First-principles data

trigonal MgTlO6I (space group P312) (at 16 gigapascals) was studied in DFT (PBEsol), where its lowest optical phonon frequency at Γ (imaginary shown as negative) equals 57.58 cm-1.
rhombohedral Sn3Si4C3 (space group R3m) (biaxial ε∥ = +3%, (0001) plane) was studied in r2SCAN meta-GGA (remark: doubtful: the k-mesh, or the interpolation on it, may be too coarse), where its lowest optical phonon frequency at Γ (imaginary shown as negative) equals 43.77 cm-1.
Within r2SCAN meta-GGA, tetragonal VRu2Zn (space group P4/mmm) (at 4 gigapascals) is found to have a lowest optical phonon frequency at Γ (imaginary shown as negative) of 99.74 cm-1.
Within HSEsol, cubic Ru7Pd (space group Im-3m) is found to have a lowest optical phonon frequency at Γ (imaginary shown as negative) of -322.3 cm-1.